Computed values

Calculations on a vacancy on O's site in ZnInGaO4 in R3m (ordered model, (1 Zn + 3 In)-coordinated O site, charge +2) with r2SCAN (remark: a lower structure may have been missed; this charge state may not be the stable one) yield a distance from the vacancy to the nearest Zn atom of 2.33 Å and a vacancy–In distance (3 nearest In atoms) of 2.42 Å.